First-principles data

B3LYP-D4/C-PCM with no outer waters predicts that [GeCl2(OH)2]²⁻ dissolved in water (seesaw-shaped, spin multiplicity 1) has a length of the shortest Ge–Cl bond of 2.775 Å, a largest germanium–chlorine bond distance of 2.790 Å and a r(Ge-OH) of 1.915 Å.